Computed values

crystal  system  method  remark  result
InGaZnO₄ (amorphous, low density, 5.24 g/cm³)  O atom (neighbours Ga at 1.85 Å (which has 4 O), Ga at 1.91 Å (5 O), Ga at 1.92 Å (4 O)), defect-free, quenched sample 2, 1 eV broadening, energy scale calibrated to ZnO's measured peak  r2SCAN with a full core hole  not checked against measurements; a learned potential made the glass  O K-edge absorption cross section at the 1st of 4 peaks 1.41 Mb; O K-edge XANES peak height (absolute cross section, 2nd of 4 peaks) 1.01 Mb; O K-edge XANES peak cross-section (peak 3 of 4) 0.52 Mb; photoabsorption cross-section σ at O K-edge peak 4 of 4 0.36 Mb
amorphous In-Zn oxide (In:Zn = 1:1)  O atom (neighbours Zn at 2.03 Å (which has 4 O), In at 2.09 Å (5 O), In at 2.19 Å (6 O), In at 2.27 Å (6 O)), defect-free, quenched sample 1, 1 eV broadening, energy scale calibrated to ZnO's measured peak  r2SCAN with half a core hole  not checked against measurements; a learned potential made the glass  O K-edge absorption cross section at the 1st of 3 peaks 1.08 Mb; O K-edge XANES peak height (absolute cross section, 2nd of 3 peaks) 0.80 Mb; O K-edge XANES peak cross-section (peak 3 of 3) 0.94 Mb
In-Ga-Zn oxide (amorphous, 1:1:2 metal atomic ratio)  O atom (neighbours Zn at 1.99 Å (which has 4 O), In at 2.07 Å (5 O), In at 2.13 Å (6 O), Ga at 2.25 Å (5 O)), defect-free, quenched sample 3, 1 eV broadening, energy scale calibrated to ZnO's measured peak  LAK with a full core hole on r2SCAN geometries  not checked against measurements; a learned potential made the glass  O K-edge absorption cross section at the 1st of 2 peaks 1.07 Mb; O K-edge XANES peak height (absolute cross section, 2nd of 2 peaks) 0.77 Mb
In-Ga-Zn oxide (amorphous, 10:1:1 metal atomic ratio)  O atom (neighbours In at 2.08 Å (which has 5 O), In at 2.11 Å (6 O), In at 2.16 Å (6 O)), defect-free, quenched sample 2, 1 eV broadening, energy scale calibrated to ZnO's measured peak  r2SCAN with half a core hole  not checked against measurements; a learned potential made the glass  O K-edge absorption cross section at the 1st of 2 peaks 0.99 Mb; O K-edge XANES peak height (absolute cross section, 2nd of 2 peaks) 1.01 Mb